Calculated properties

Y2MnS4 in I41/amd, La substituting for Y, 1 in 8 / PBEsol+DMFT / long-time d-shell moment in the paramagnet (maximum over sites): 4.791 μB / maximum short-time (τ = 0) d-shell moment: 4.813 μB
NbSeTi in P4/nmm, sheet, 2 layers / PBEsol+DMFT / long-time d-shell moment in the paramagnet (maximum over sites): 0.091 μB / maximum short-time (τ = 0) d-shell moment: 1.738 μB / quasi-particle mass in units of the bare band mass: 1.142